First-principles data

BiP$_{5}$ (Cm); r2SCAN+D3(BJ); volume: 21.6 Å³ per atom